First-principles data

Calculations on LaAuO3 (space group Ama2) with DFT (r2SCAN) yield a median optical excitation energy of 6.514 eV.
Calculations on delafossite copper aluminum oxide (space group No. 166) with DFT (r2SCAN) yield a median optical excitation energy of 4.970 eV.
With hybrid DFT (HSE06), we obtain for AlGaTe3 (space group Imm2) (1 + 1 superlattice) a median optical excitation energy of 5.365 eV.
With DFT (LDA), we obtain for B1 Li1 Se2 (space group No. 122) a median optical excitation energy of 5.833 eV.
With sX-LDA, we obtain for AlSb (space group P42/mnm) a median optical excitation energy of 3.916 eV.
Calculations on MgZnC (space group P4/mmm) (4 + 4 superlattice) with DFT (r2SCAN) yield a median optical excitation energy of 4.626 eV.
With DFT-PBEsol, we obtain for HfGeO4 (space group I41/a) a median optical excitation energy of 9.221 eV.
Calculations on alpha-PbO2-type titanium dioxide with r2SCANh yield a median optical excitation energy of 6.607 eV.
With DFT (r2SCAN), we obtain for LuKF4 (space group P4/mmm) a median optical excitation energy of 13.92 eV.
Calculations on CaSb2O4 (space group C2/m) with revM06 yield a median optical excitation energy of 9.158 eV.
Calculations on Ag1 Cd1 Cu1 S2 Se2 Sn1 (space group No. 5) (1/1 SL) with hybrid DFT (HSE06) yield a median optical excitation energy of 4.649 eV.
Calculations on C2 Cu1 K1 (space group No. 131) with MS-PBEl yield a median optical excitation energy of 4.407 eV.
With hybrid DFT (HSE06), we obtain for Cd2 Se1 Te3 Zn2 (space group No. 160) (4/4 SL) a median optical excitation energy of 5.338 eV.
With DFT (r2SCAN), we obtain for Ge1 O4 Ti1 (space group No. 88) a median optical excitation energy of 6.474 eV.
Calculations on Bi1 In1 O8 V2 (space group No. 13) (2/2 SL) with DFT-PBEsol yield a median optical excitation energy of 5.554 eV and a m_h* (harmonic average over directions) of 0.928 m0.
With DFT-PBEsol, we obtain for O4 Si1 Sn1 (space group No. 88) a median optical excitation energy of 9.617 eV.
With DFT (r2SCAN), we obtain for KNaTe (space group P4/nmm) a median optical excitation energy of 5.324 eV.
With r2SCANh, we obtain for O4 Sn1 Ti1 (space group No. 29) (2/2 SL) a median optical excitation energy of 8.082 eV.
With r2SCANh, we obtain for LiNbO3-type zinc metagermanate a median optical excitation energy of 11.48 eV.
With HSE12, we obtain for Ca1 Cd1 P1 (space group No. 12) a median optical excitation energy of 4.218 eV.
Calculations on indium nitride (space group No. 136) with B1WC yield a median optical excitation energy of 5.371 eV.
With G0W0+BSE, we obtain for Al2 Br1 Cl1 S1 Se1 (space group No. 6) (1/1 SL) a median optical excitation energy of 8.476 eV.
With hybrid DFT (HSE06), we obtain for Na1 S2 Sc1 (space group No. 156) a median optical excitation energy of 6.466 eV.
Calculations on KInO2 (space group P63/mmc) with DFT-PBEsol yield a median optical excitation energy of 7.801 eV.
With DFT (LDA), we obtain for germanium (space group No. 96) a median optical excitation energy of 1.988 eV.
Calculations on cubic perovskite strontium metasilicate with DFT (r2SCAN) yield a median optical excitation energy of 12.63 eV.
Calculations on YS2 (space group Immm) with hybrid DFT (HSE06) yield a median optical excitation energy of 6.566 eV.
With DFT (LDA), we obtain for YSeS (space group Pmmm) (1 + 1 superlattice) a median optical excitation energy of 4.554 eV.
Calculations on zinc metasilicate (space group No. 161) with PBEsol+D3 yield a median optical excitation energy of 11.37 eV.
With DFT-PBEsol, we obtain for Ca1 Mg1 N3 P1 (space group No. 8) (2/2 SL) a median optical excitation energy of 7.941 eV.
Calculations on Ag4Si2TeSSe4 (space group Cm) (1 + 1 superlattice) with DFT (r2SCAN) yield a median optical excitation energy of 4.712 eV.
With r2SCAN+D3(BJ), we obtain for Al2 Cl2 S1 Se1 (space group No. 6) a median optical excitation energy of 8.096 eV.